Task: estimate the DFT-PBEsol result for Cs₃RbAu₂AsP in Pm (fixed Cs₃KAu₂AsP cell).
Answer: lowest ω_opt(Γ) (< 0 if imaginary) 36.66 cm-1